Formula & Space group & Method & Direct absorption edge (α = 1 μm⁻¹) [eV] & Theoretical E$_{onset}$ − E$_g$ [eV] & Direct absorption edge (α = 10 μm⁻¹) [eV] & Direct absorption coefficient at 589 nm [per μm] & Ideal solar cell efficiency for a 0.5 μm thick absorber with direct absorption only [%] \\
\hline
RbAgZrCl$_6$ & P-31c, #163 & r²SCAN+rVV10 shifted to the HSE06 gap & 3.84 & 0.00 & 3.96 & 0.00 & 0.2 \\
NaMg2VF8 & Cmmm & r²SCAN+U shifted to the HSE06 gap & 6.43 & 2.84 & 7.77 & 0.00 & 0.1 \\
K$_2$GaNpCl$_6$ & R3, #146 & r²SCAN+rVV10 shifted to the HSE06 gap & 3.85 & 0.20 & 4.80 & 0.00 & 0.2 \\
HfTiO4 & P21212 & r²SCAN shifted to the HSE06 gap & 4.39 & 0.05 & 4.68 & 0.00 & 0.0 \\
BaNi(SeO$_4$)$_2$ & R-3, #148 & r²SCAN+U shifted to the HSE06 gap & 5.85 & 0.71 & 6.32 & 0.00 & 0.0 \\
K$_3$CdB$_5$O$_{10}$ & P2$_1$/c, #14 & r²SCAN shifted to the HSE06 gap & 5.94 & 0.27 & 7.08 & 0.00 & 0.0 \\
C$_{10}$H$_9$Cl$_2$N$_3$Zn & P-1, #2 & r²SCAN+rVV10 shifted to the HSE06 gap & 3.93 & 0.04 & 3.97 & 0.00 & 0.1 \\
Na2Mn(SO4)2·2H2O & P21/c & r²SCAN+U shifted to the HSE06 gap & 6.54 & 0.59 & 8.60 & 0.00 & 0.0 \\
CuAl$_2$(P$_2$O$_7$)$_2$ & P2$_1$/c, #14 & r²SCAN shifted to the HSE06 gap & 4.27 & 0.04 & 5.32 & 0.00 & 0.0 \\
CaMnO$_{12}$P$_4$ & C2/c, no. 15 & r²SCAN+U shifted to the HSE06 gap & 6.46 & 0.46 & 8.38 & 0.00 & 0.0 \\
CsKC$_4$N$_6$ & C2/c, #15 & r²SCAN shifted to the HSE06 gap & 6.19 & 0.57 & 6.49 & 0.00 & 0.0 \\
SrCu4TiO(PO4)4 & P4212 & r²SCAN shifted to the HSE06 gap & 4.28 & 0.04 & 4.39 & 0.00 & 0.0 \\